formula, symmetry, functional, volume [Å³/atom]
AuScO2, R-3m, r²SCAN+rVV10, 13.6
Be2IrTbSi, I4mm, DFT (PBE), 15.2